{"formula": "K_Ta substitutional defect in amorphous TaN", "case": "mean over sites", "xc": "RPBE on r2SCAN geometries", "remark": "not checked against measurements; a learned potential made the glass; some hops don't start from their lowest state; some hops differ from the host atom's; only 1 site gave a value; sites were chosen for an easy hop of the host's atom", "binding energy to a neighboring Ta vacancy (positive = attractive) [eV]": 0.82}
{"formula": "Re_Ta substitutional defect in amorphous Ta4N", "case": "mean over sites", "xc": "r2SCAN", "remark": "not checked against measurements; a learned potential made the glass; some hops differ from the host atom's; sites were chosen for an easy hop of the host's atom", "binding energy to a neighboring Ta vacancy (positive = attractive) [eV]": -0.27, "Q − Q_self for the vacancy hop, with Ta as the self-diffusing atom (barrier difference less binding) [eV]": 1.13}
{"formula": "P_Ta substitutional defect in amorphous Cu50Ta50", "case": "mean over sites", "xc": "r2SCAN", "remark": "not checked against measurements; a learned potential made the glass; some hops differ from the host atom's; only 1 site gave a value; sites were chosen for an easy hop of the host's atom", "binding energy to a neighboring Ta vacancy (positive = attractive) [eV]": 0.05}